Relaxed structures from a DFT study of O on Si's site at the I3 (T2) stacking fault on (0001) in Si (P63/mmc)

They can include metastable forms, forms that only their symmetry keeps from distorting, and reference structures, such as a clean host or a free molecule. Many lattices were held, and may come from another functional. Learned potentials proposed many of the starting structures, and made any amorphous part.

A periodic cell with the fault and a point defect at one site (1 O and 239 Si atoms), relaxed in r2SCAN:
240
Lattice="11.487 -6.632 0 0 13.264 0 0 0 31.6319" pbc="T T T"
Si 9.561 -3.321 0.025
Si 3.819 -0.004 0.025
Si 7.647 -0.007 0.031
Si 11.476 -0.006 0.033
Si 1.905 3.311 0.026
Si 5.732 3.31 0.029
Si 9.562 3.309 0.026
Si 3.816 6.628 0.031
Si 7.646 6.628 0.026
Si 11.477 6.627 0.025
Si 1.904 9.942 0.025
Si 5.732 9.943 0.032
Si 9.555 -3.324 2.396
Si 3.812 -0.007 2.397
Si 7.64 -0.013 2.404
Si 11.469 -0.011 2.407
Si 1.899 3.306 2.398
Si 5.723 3.305 2.402
Si 9.557 3.304 2.398
Si 3.808 6.624 2.404
Si 7.639 6.625 2.398
Si 11.47 6.623 2.397
Si 1.898 9.939 2.396
Si 5.724 9.94 2.407
Si 11.469 -4.429 3.196
Si 5.721 -1.113 3.209
Si 9.554 -1.12 3.21
Si 3.808 2.199 3.209
Si 7.64 2.199 3.198
Si 11.474 2.203 3.204
Si 1.896 5.512 3.209
Si 5.724 5.518 3.198
Si 9.553 5.516 3.193
Si 3.807 8.836 3.21
Si 7.643 8.836 3.203
Si 1.898 12.149 3.196
Si 11.466 -4.435 5.565
Si 5.71 -1.116 5.584
Si 9.551 -1.131 5.586
Si 3.799 2.194 5.586
Si 7.635 2.193 5.568
Si 11.471 2.204 5.577
Si 1.888 5.504 5.584
Si 5.716 5.516 5.568
Si 9.545 5.511 5.562
Si 3.796 8.837 5.586
Si 7.643 8.833 5.576
Si 1.892 12.148 5.565
Si 9.564 -3.345 6.403
Si 3.791 -0.015 6.4
Si 7.633 -0.019 6.373
Si 11.462 -0.011 6.372
Si 1.882 3.292 6.4
Si 5.719 3.302 6.365
Si 9.549 3.3 6.363
Si 3.8 6.621 6.373
Si 7.631 6.62 6.363
Si 11.463 6.618 6.351
Si 5.721 9.933 6.372
Si 1.885 9.956 6.404
Si 7.625 -0.026 8.742
Si 11.458 -0.017 8.739
Si 5.724 3.304 8.732
Si 9.546 3.295 8.729
Si 3.789 6.617 8.742
Si 7.626 6.619 8.729
Si 11.424 6.595 8.711
Si 5.714 9.932 8.739
Si 9.574 -3.363 8.79
Si 3.764 -0.015 8.784
Si 1.869 3.267 8.784
Si 1.875 9.974 8.792
Si 5.699 -1.123 9.537
Si 9.55 -1.134 9.539
Si 3.817 2.204 9.548
Si 7.635 2.189 9.529
Si 11.458 2.194 9.54
Si 1.877 5.497 9.537
Si 5.713 5.517 9.528
Si 9.52 5.497 9.541
Si 3.792 8.838 9.539
Si 7.628 8.826 9.54
Si 11.47 -4.521 9.646
Si 1.82 12.194 9.649
Si 9.585 -1.191 11.902
Si 5.7 -1.13 11.901
Si 3.84 2.216 11.915
Si 7.653 2.177 11.892
Si 11.45 2.21 11.907
Si 1.87 5.498 11.901
Si 5.71 5.537 11.891
Si 9.58 5.534 11.874
Si 7.639 8.81 11.906
Si 3.762 8.894 11.902
Si 1.733 -0.91 12.062
Si 0.076 1.949 12.057
Si 9.616 -3.445 12.702
Si 7.649 -0.054 12.685
Si 3.801 0.014 12.713
Si 11.462 -0.01 12.694
Si 1.91 3.279 12.712
Si 5.751 3.32 12.69
Si 9.54 3.338 12.658
Si 3.777 6.648 12.685
Si 7.658 6.593 12.658
Si 5.723 9.931 12.694
Si 1.826 10.048 12.703
O 0.567 0.315 12.971
Si 0.131 0.07 14.78
Si 5.751 -3.308 15.039
Si 9.581 -3.311 15.037
Si 7.682 0.004 15.033
Si 5.763 3.326 15.037
Si 9.583 3.332 15.002
Si 0.012 6.632 15.039
Si 3.846 6.648 15.033
Si 7.678 6.631 15.002
Si 1.925 9.95 15.038
Si 3.867 0.016 15.054
Si 1.947 3.338 15.053
Si 9.649 -5.552 15.699
Si 0.018 11.128 15.702
Si 3.839 -2.201 15.831
Si 7.668 -2.205 15.829
Si 1.952 1.125 15.818
Si 5.779 1.117 15.837
Si 9.595 1.124 15.821
Si 0.015 4.423 15.83
Si 3.858 4.443 15.836
Si 7.677 4.431 15.821
Si 1.926 7.74 15.83
Si 5.772 7.746 15.821
Si 9.623 -5.54 18.114
Si 0.015 11.102 18.116
Si 3.845 -2.204 18.2
Si 7.675 -2.205 18.198
Si 1.926 1.111 18.192
Si 5.764 1.113 18.206
Si 9.59 1.12 18.192
Si 0.014 4.431 18.2
Si 3.846 4.434 18.205
Si 7.671 4.428 18.191
Si 1.928 7.748 18.199
Si 5.765 7.744 18.192
Si 5.76 -3.31 18.991
Si 9.591 -3.332 18.961
Si 0.019 0.01 18.985
Si 3.845 0.009 18.989
Si 7.68 0.008 18.994
Si 1.93 3.324 18.989
Si 5.76 3.325 18.996
Si 9.603 3.34 18.959
Si 0.014 6.643 18.992
Si 3.847 6.646 18.994
Si 7.695 6.645 18.959
Si 1.911 9.97 18.962
Si 5.754 -3.31 21.342
Si 9.584 -3.323 21.322
Si 0.011 0.006 21.34
Si 3.839 0.008 21.342
Si 7.672 0.006 21.344
Si 1.927 3.321 21.341
Si 5.757 3.324 21.345
Si 9.594 3.33 21.321
Si 0.011 6.638 21.343
Si 3.842 6.641 21.343
Si 7.681 6.644 21.321
Si 1.914 9.961 21.323
Si 7.67 -4.417 22.135
Si 1.924 -1.099 22.135
Si 5.754 -1.098 22.136
Si 9.585 -1.11 22.129
Si 0.01 2.216 22.135
Si 3.841 2.218 22.141
Si 7.678 2.221 22.128
Si 1.927 5.532 22.137
Si 5.763 5.539 22.128
Si 9.584 5.534 22.135
Si 0.009 8.851 22.135
Si 3.832 8.855 22.128
Si 7.663 -4.419 24.508
Si 1.919 -1.103 24.509
Si 5.748 -1.102 24.509
Si 9.578 -1.107 24.504
Si 0.004 2.213 24.509
Si 3.834 2.214 24.513
Si 7.667 2.215 24.504
Si 1.92 5.53 24.509
Si 5.752 5.533 24.504
Si 9.577 5.529 24.509
Si 0.004 8.847 24.508
Si 3.83 8.849 24.504
Si 5.746 -3.314 25.307
Si 9.576 -3.315 25.312
Si 0.003 0.002 25.31
Si 3.833 0.002 25.311
Si 7.664 0.003 25.306
Si 1.918 3.319 25.312
Si 5.75 3.321 25.307
Si 9.577 3.319 25.312
Si 0.003 6.634 25.308
Si 3.834 6.637 25.307
Si 7.662 6.635 25.312
Si 1.917 9.951 25.312
Si 9.569 -3.317 27.684
Si 3.826 -0.001 27.683
Si 7.656 -0.001 27.68
Si 11.483 -0.001 27.68
Si 1.911 3.316 27.683
Si 5.742 3.316 27.68
Si 9.569 3.315 27.684
Si 3.827 6.632 27.68
Si 7.655 6.631 27.684
Si 11.484 6.631 27.682
Si 1.911 9.947 27.684
Si 5.74 9.947 27.68
Si 11.484 -4.423 28.484
Si 5.741 -1.107 28.484
Si 9.569 -1.106 28.485
Si 3.826 2.21 28.482
Si 7.654 2.209 28.485
Si 11.483 2.208 28.485
Si 1.911 5.527 28.484
Si 5.739 5.525 28.485
Si 9.569 5.525 28.485
Si 3.826 8.841 28.485
Si 7.653 8.842 28.485
Si 1.911 12.158 28.484
Si 11.478 -4.426 30.856
Si 5.734 -1.111 30.857
Si 9.563 -1.109 30.858
Si 3.82 2.207 30.854
Si 7.647 2.204 30.859
Si 11.477 2.204 30.858
Si 1.904 5.523 30.857
Si 5.732 5.522 30.858
Si 9.563 5.522 30.857
Si 3.82 8.838 30.857
Si 7.647 8.839 30.857
Si 1.905 12.154 30.856

A periodic cell with the fault and a point defect at one site (1 O and 239 Si atoms), relaxed in r2SCAN:
240
Lattice="11.487 -6.632 0 0 13.264 0 0 0 31.6319" pbc="T T T"
Si 11.478 -6.627 0.024
Si 5.729 -3.309 0.029
Si 9.562 -3.31 0.023
Si 3.819 0.005 0.023
Si 7.645 0.005 0.028
Si 11.478 0.007 0.028
Si 1.907 3.321 0.026
Si 5.733 3.32 0.028
Si 9.564 3.32 0.026
Si 3.818 6.639 0.028
Si 7.647 6.637 0.023
Si 1.904 9.953 0.023
Si 11.467 -6.621 2.394
Si 5.715 -3.3 2.402
Si 9.551 -3.302 2.392
Si 3.808 0.011 2.393
Si 7.632 0.012 2.4
Si 11.467 0.016 2.4
Si 1.897 3.326 2.397
Si 5.72 3.325 2.4
Si 9.555 3.327 2.397
Si 3.805 6.648 2.4
Si 7.635 6.643 2.392
Si 1.894 9.959 2.393
Si 7.632 -4.406 3.185
Si 11.465 -4.408 3.191
Si 1.896 -1.095 3.191
Si 5.715 -1.089 3.21
Si 9.549 -1.09 3.194
Si 3.806 2.216 3.206
Si 7.638 2.225 3.197
Si 11.47 2.228 3.206
Si 1.892 5.537 3.198
Si 5.718 5.539 3.194
Si 9.55 5.539 3.191
Si 3.8 8.858 3.21
Si 7.619 -4.399 5.55
Si 11.455 -4.403 5.56
Si 1.887 -1.09 5.559
Si 5.697 -1.08 5.587
Si 9.538 -1.082 5.563
Si 3.794 2.216 5.582
Si 7.627 2.232 5.568
Si 11.465 2.239 5.582
Si 1.881 5.542 5.568
Si 5.706 5.545 5.563
Si 9.54 5.546 5.56
Si 3.783 8.87 5.587
Si 11.464 -6.619 6.348
Si 9.533 -3.297 6.347
Si 7.622 6.657 6.348
Si 5.707 -3.295 6.367
Si 3.774 0.01 6.416
Si 7.621 0.022 6.368
Si 11.455 0.021 6.364
Si 1.88 3.331 6.37
Si 5.709 3.333 6.364
Si 9.542 3.338 6.37
Si 3.791 6.652 6.368
Si 1.878 9.99 6.416
Si 11.437 -6.604 8.708
Si 5.693 -3.287 8.735
Si 9.513 -3.285 8.711
Si 7.608 0.035 8.737
Si 11.448 0.024 8.731
Si 1.872 3.324 8.741
Si 5.703 3.338 8.731
Si 9.544 3.348 8.741
Si 3.774 6.658 8.737
Si 7.601 6.668 8.711
Si 3.73 0.004 8.81
Si 1.862 10.032 8.81
Si 7.605 -4.391 9.523
Si 11.413 -4.397 9.508
Si 5.691 -1.077 9.538
Si 9.528 -1.077 9.519
Si 3.794 2.229 9.545
Si 7.626 2.249 9.536
Si 11.454 2.232 9.545
Si 1.865 5.535 9.536
Si 5.696 5.551 9.52
Si 9.514 5.578 9.509
Si 3.778 8.874 9.538
Si 1.786 -1.031 9.738
Si 11.308 -4.572 11.838
Si 9.613 5.756 11.838
Si 7.598 -4.387 11.891
Si 5.738 -1.08 11.902
Si 9.556 -1.092 11.881
Si 3.796 2.22 11.912
Si 11.462 2.235 11.912
Si 7.683 2.296 11.902
Si 1.854 5.463 11.902
Si 5.722 5.536 11.882
Si 3.802 8.835 11.901
Si 1.836 -1.06 12.221
Si 5.707 -3.295 12.698
Si 9.533 -3.313 12.664
Si 3.85 0.022 12.734
Si 7.669 0.048 12.687
Si 11.465 0.006 12.693
Si 1.791 3.19 12.672
Si 5.727 3.333 12.693
Si 9.62 3.486 12.672
Si 3.79 6.601 12.687
Si 7.636 6.664 12.664
Si 1.905 9.919 12.734
O 0.71 -0.41 13.3
Si 0.251 -0.145 14.903
Si 9.606 -3.354 15.007
Si 5.761 -3.326 15.044
Si 7.709 -0.021 15.036
Si 1.922 3.284 15.023
Si 5.775 3.299 15.041
Si 9.604 3.326 15.023
Si 0.031 6.614 15.041
Si 3.873 6.599 15.036
Si 7.708 6.622 15.008
Si 3.905 -0.001 15.077
Si 1.953 9.883 15.078
Si 9.727 -5.616 15.65
Si 3.854 -2.225 15.847
Si 7.695 -2.245 15.82
Si 9.611 1.105 15.817
Si 0.018 4.398 15.822
Si 3.849 4.388 15.817
Si 7.687 4.417 15.822
Si 5.791 7.722 15.82
Si 1.988 1.093 15.861
Si 5.815 1.092 15.853
Si 1.961 7.682 15.854
Si 0.047 10.995 15.861
Si 9.652 -5.573 18.082
Si 3.858 -2.227 18.216
Si 7.692 -2.234 18.192
Si 1.95 1.086 18.223
Si 5.788 1.089 18.218
Si 9.606 1.096 18.194
Si 0.025 4.404 18.194
Si 3.853 4.397 18.194
Si 7.686 4.408 18.194
Si 1.951 7.707 18.218
Si 5.781 7.72 18.193
Si 0.035 11.032 18.223
Si 9.607 -3.367 18.951
Si 5.777 -3.335 18.995
Si 0.036 -0.02 18.996
Si 3.869 -0.015 19.007
Si 7.701 -0.023 18.997
Si 1.939 3.302 18.999
Si 5.773 3.303 18.997
Si 9.597 3.302 18.999
Si 0.027 6.613 18.997
Si 3.871 6.607 18.997
Si 7.72 6.628 18.951
Si 1.948 9.922 19.007
Si 5.771 -3.332 21.346
Si 9.598 -3.349 21.317
Si 0.025 -0.015 21.349
Si 7.689 -0.019 21.348
Si 1.938 3.303 21.35
Si 5.77 3.304 21.348
Si 9.595 3.302 21.35
Si 0.023 6.615 21.348
Si 3.861 6.614 21.348
Si 7.699 6.625 21.317
Si 3.858 -0.013 21.355
Si 1.94 9.929 21.356
Si 7.686 -4.438 22.137
Si 1.94 -1.12 22.143
Si 5.772 -1.121 22.144
Si 9.599 -1.136 22.131
Si 0.023 2.196 22.142
Si 3.854 2.201 22.145
Si 7.682 2.194 22.142
Si 1.941 5.514 22.143
Si 5.783 5.518 22.131
Si 9.597 5.514 22.142
Si 0.021 8.826 22.145
Si 3.857 8.826 22.144
Si 7.675 -4.432 24.51
Si 1.93 -1.114 24.515
Si 5.76 -1.115 24.515
Si 9.589 -1.122 24.507
Si 0.014 2.202 24.514
Si 3.844 2.204 24.516
Si 7.673 2.2 24.514
Si 1.931 5.519 24.514
Si 5.765 5.52 24.507
Si 9.587 5.519 24.514
Si 0.013 8.832 24.516
Si 3.845 8.833 24.515
Si 5.759 -3.326 25.313
Si 9.586 -3.327 25.317
Si 0.014 -0.008 25.314
Si 3.844 -0.008 25.314
Si 7.675 -0.011 25.312
Si 1.927 3.308 25.314
Si 5.759 3.31 25.312
Si 9.585 3.308 25.315
Si 0.012 6.621 25.312
Si 3.847 6.622 25.312
Si 7.673 6.625 25.317
Si 1.928 9.938 25.314
Si 5.747 -3.319 27.684
Si 9.575 -3.319 27.687
Si 0.003 -0.002 27.685
Si 3.833 -0.003 27.684
Si 7.663 -0.003 27.683
Si 1.918 3.314 27.685
Si 5.748 3.315 27.683
Si 9.575 3.314 27.685
Si 0.003 6.628 27.683
Si 3.833 6.628 27.683
Si 7.661 6.63 27.687
Si 1.918 9.945 27.684
Si 7.659 -4.423 28.488
Si 1.917 -1.107 28.484
Si 5.747 -1.107 28.484
Si 9.575 -1.107 28.487
Si 0.003 2.209 28.486
Si 3.832 2.21 28.483
Si 7.66 2.208 28.486
Si 1.917 5.525 28.486
Si 5.745 5.525 28.488
Si 9.575 5.525 28.486
Si 0.002 8.84 28.483
Si 3.832 8.84 28.484
Si 7.647 -4.415 30.859
Si 11.479 -4.416 30.857
Si 1.906 -1.101 30.855
Si 5.735 -1.101 30.855
Si 9.563 -1.098 30.858
Si 3.821 2.215 30.854
Si 7.649 2.215 30.858
Si 11.478 2.215 30.854
Si 1.906 5.532 30.858
Si 5.733 5.531 30.859
Si 9.564 5.531 30.857
Si 3.82 8.847 30.855

A periodic cell with the fault and a point defect at one site (1 O and 239 Si atoms), relaxed in r2SCAN:
240
Lattice="11.487 -6.632 0 0 13.264 0 0 0 31.6319" pbc="T T T"
Si 9.571 -3.325 0.026
Si 3.829 -0.008 0.029
Si 7.659 -0.012 0.03
Si 1.914 3.307 0.026
Si 5.741 3.306 0.03
Si 9.571 3.306 0.027
Si -0.001 6.618 0.032
Si 3.827 6.621 0.03
Si 7.657 6.624 0.029
Si 1.915 9.938 0.027
Si 5.744 9.938 0.03
Si -0.001 13.255 0.027
Si 9.572 -3.338 2.396
Si 3.828 -0.019 2.4
Si 7.659 -0.026 2.402
Si 1.913 3.294 2.397
Si 5.739 3.293 2.401
Si 9.57 3.293 2.397
Si -0.001 6.602 2.405
Si 3.826 6.606 2.402
Si 7.658 6.613 2.4
Si 1.915 9.925 2.397
Si 5.746 9.925 2.401
Si -0.001 13.243 2.397
Si 5.742 -1.129 3.199
Si 9.572 -1.135 3.213
Si -0.001 2.19 3.196
Si 3.822 2.19 3.208
Si 7.655 2.185 3.196
Si 1.914 5.497 3.213
Si 5.744 5.503 3.199
Si 9.572 5.503 3.196
Si -0.001 8.815 3.19
Si 3.831 8.817 3.196
Si 7.663 8.822 3.208
Si 1.914 12.135 3.196
Si 9.573 -1.154 5.59
Si 5.742 -1.14 5.568
Si 0 2.181 5.565
Si 3.817 2.182 5.583
Si 7.653 2.17 5.565
Si 1.913 5.478 5.59
Si 5.744 5.492 5.568
Si 9.572 5.493 5.566
Si -0.001 8.8 5.556
Si 3.833 8.802 5.565
Si 7.669 8.814 5.583
Si 1.914 12.125 5.566
Si 9.572 3.273 6.349
Si 1.914 9.905 6.349
Si 9.589 -3.365 6.416
Si 3.827 -0.033 6.367
Si 7.656 -0.041 6.374
Si 1.896 3.267 6.416
Si 5.74 3.281 6.368
Si -0.001 6.593 6.373
Si 3.83 6.591 6.374
Si 7.658 6.599 6.367
Si 5.745 9.913 6.368
Si -0.001 13.238 6.358
Si 7.653 -0.054 8.744
Si 3.827 -0.031 8.735
Si 5.741 3.278 8.736
Si 9.571 3.258 8.711
Si -0.001 6.584 8.742
Si 3.833 6.578 8.744
Si 7.659 6.601 8.735
Si 1.914 9.889 8.711
Si 5.745 9.91 8.736
Si -0.001 13.228 8.723
Si 9.611 -3.388 8.808
Si 1.875 3.244 8.808
Si 9.574 -1.154 9.547
Si 5.727 -1.145 9.542
Si 3.827 2.178 9.549
Si 7.654 2.165 9.523
Si 1.912 5.478 9.548
Si 5.759 5.487 9.542
Si 9.574 5.469 9.487
Si -0.001 8.795 9.528
Si 3.832 8.797 9.522
Si 7.66 8.81 9.549
Si 1.911 12.101 9.486
Si 0 2.096 9.733
Si 9.854 5.402 11.82
Si 1.632 12.034 11.819
Si 5.612 -1.122 11.91
Si 9.547 -1.125 11.912
Si 3.807 2.188 11.917
Si 7.639 2.178 11.888
Si 1.941 5.507 11.912
Si 5.875 5.511 11.91
Si -0.001 8.77 11.898
Si 3.847 8.81 11.888
Si 7.68 8.82 11.917
O 0 12.372 12.09
Si 0.001 2.109 12.2
Si 9.563 -3.318 12.746
Si 3.598 -0.03 12.681
Si 7.585 -0.026 12.691
Si 9.571 3.246 12.679
Si 1.924 3.314 12.747
Si 5.743 3.298 12.696
Si 0 6.586 12.704
Si 3.902 6.606 12.692
Si 7.889 6.602 12.682
Si 1.914 9.878 12.679
Si 5.744 9.929 12.696
Si 0 0.281 14.846
Si 5.743 -3.272 15.044
Si 3.791 0.034 15.029
Si 7.645 0.065 15.04
Si 5.745 3.36 15.044
Si 9.593 3.374 15.019
Si 0 6.663 15.049
Si 3.843 6.697 15.04
Si 7.697 6.667 15.029
Si 1.894 10.006 15.019
Si 9.536 -3.238 15.084
Si 1.952 3.394 15.085
Si 0 11.25 15.669
Si 9.575 -5.45 15.841
Si 3.817 -2.175 15.823
Si 5.715 1.147 15.82
Si 1.912 1.182 15.841
Si 9.581 1.162 15.827
Si 7.67 4.458 15.823
Si 1.905 7.793 15.827
Si 5.772 7.78 15.82
Si 7.632 -2.133 15.856
Si 0 4.461 15.853
Si 3.855 4.499 15.857
Si 0.001 11.144 18.099
Si 9.582 -5.48 18.214
Si 3.827 -2.175 18.196
Si 7.651 -2.161 18.221
Si 5.734 1.143 18.196
Si 9.574 1.15 18.199
Si 1.906 1.152 18.214
Si 0.001 4.465 18.222
Si 3.837 4.471 18.221
Si 7.661 4.457 18.196
Si 1.914 7.782 18.199
Si 5.754 7.775 18.197
Si 5.741 -3.279 18.999
Si 9.569 -3.271 19.006
Si 0.001 0.043 19.001
Si 3.824 0.036 18.994
Si 7.655 0.051 19
Si 1.919 3.361 19.006
Si 5.748 3.353 18.999
Si 9.596 3.374 18.957
Si 0.001 6.678 19
Si 3.833 6.683 19
Si 7.665 6.668 18.994
Si 1.892 10.006 18.957
Si 5.741 -3.284 21.35
Si 3.827 0.032 21.347
Si 5.747 3.348 21.35
Si 9.586 3.358 21.323
Si 7.661 6.664 21.347
Si 1.902 9.99 21.323
Si 9.57 -3.282 21.356
Si 0 0.032 21.353
Si 7.658 0.04 21.351
Si 1.917 3.35 21.356
Si 0 6.668 21.351
Si 3.83 6.671 21.351
Si 7.656 -4.391 22.146
Si 1.914 -1.074 22.144
Si 5.744 -1.072 22.143
Si 9.572 -1.07 22.145
Si 0 2.243 22.145
Si 3.832 2.241 22.146
Si 7.67 2.252 22.135
Si 1.916 5.562 22.146
Si 5.744 5.56 22.143
Si 9.574 5.558 22.144
Si 0.001 8.879 22.14
Si 3.818 8.884 22.135
Si 7.657 -4.402 24.518
Si 1.915 -1.086 24.517
Si 5.744 -1.084 24.515
Si 9.573 -1.084 24.517
Si 0 2.231 24.517
Si 3.831 2.23 24.518
Si 7.664 2.235 24.51
Si 1.915 5.548 24.517
Si 5.743 5.548 24.515
Si 9.573 5.546 24.517
Si 0 8.866 24.514
Si 3.824 8.867 24.51
Si 5.741 -3.297 25.314
Si 9.572 -3.297 25.316
Si 0 0.019 25.316
Si 3.829 0.018 25.317
Si 7.658 0.023 25.314
Si 1.916 3.335 25.316
Si 5.746 3.335 25.314
Si 9.574 3.336 25.319
Si 7.658 6.65 25.317
Si 0 6.653 25.315
Si 3.829 6.654 25.314
Si 1.913 9.968 25.319
Si 5.742 -3.309 27.686
Si 9.572 -3.309 27.686
Si 0 0.006 27.687
Si 3.829 0.006 27.687
Si 7.657 0.008 27.686
Si 1.915 3.323 27.687
Si 5.745 3.322 27.686
Si 9.573 3.322 27.69
Si 0 6.639 27.686
Si 3.829 6.64 27.686
Si 7.657 6.638 27.688
Si 1.914 9.954 27.69
Si 7.657 -4.416 28.486
Si 1.915 -1.1 28.489
Si 5.744 -1.1 28.488
Si 9.572 -1.099 28.486
Si 0 2.216 28.487
Si 3.83 2.216 28.486
Si 7.658 2.216 28.49
Si 1.915 5.533 28.486
Si 5.743 5.532 28.488
Si 9.572 5.532 28.489
Si 0 8.847 28.491
Si 3.829 8.848 28.49
Si 5.744 -1.114 30.86
Si 9.572 -1.114 30.857
Si 0 2.203 30.858
Si 3.829 2.203 30.857
Si 7.657 2.201 30.861
Si 1.914 5.518 30.857
Si 5.742 5.518 30.86
Si 9.572 5.519 30.86
Si 0 8.832 30.862
Si 3.83 8.833 30.861
Si 7.658 8.835 30.857
Si 1.915 12.151 30.86
